formula  case  functional  remark  result
perovskite compound SrTiO3  (001) film clamped to the lattice of SrRuO3, space group Cc, pseudocubic axes a ≤ b, single domain at 0 K and fixed strain  r²SCAN+rVV10 with PBEsol's Born charges and ε∞  this method missed its lab check; a very soft mode makes the permittivity uncertain normal to the film; functionals disagree over twofold along one direction; functionals disagree on how polar it is; the cell is polar, so this may be a frozen ferroelectric's response; its symmetry isn't settled; omits the quantum motion that keeps real SrTiO3 non-polar  lower bound on the mean static permittivity 320; out-of-plane static dielectric constant 740; lower bound on the static permittivity along a 230; lower bound on the static permittivity along b 210; c-axis static dielectric constant 740
(Ga, W) co-doped rutile TiO2 with 2 Ga and 1 W on Ti sites in 8 formula units  lowest arrangement found, stress-free, space group C2/m, the ideal rutile cell's axes a ≤ b, single domain at 0 K and fixed strain  DFT (LDA)  the same calculation in r2SCAN+rVV10 missed its lab check; a very soft mode makes the permittivity uncertain along one axis; functionals disagree over twofold along one direction; functionals disagree on whether it's polar; its symmetry isn't settled; undoped rutile TiO2 comes out much too soft  lower bound on the mean static permittivity 250; lower bound on the static permittivity along a 340; lower bound on the static permittivity along b 340; c-axis static dielectric constant 67.2
(Zn, Sb) co-doped rutile TiO2 with 1 Zn and 2 Sb on Ti sites in 8 formula units  lowest arrangement found, stress-free, space group Imm2, the ideal rutile cell's axes a ≤ b, single domain at 0 K and fixed strain  DFT-PBEsol  the same calculation in r2SCAN+rVV10 missed its lab check; a very soft mode makes the permittivity uncertain along one axis; functionals disagree over twofold along one direction; the cell is polar, so this may be a frozen ferroelectric's response; its symmetry isn't settled; one mode may be slightly unstable; undoped rutile TiO2 comes out much too soft  lower bound on the mean static permittivity 370; lower bound on the static permittivity along a 540; lower bound on the static permittivity along b 540; c-axis static dielectric constant 36.2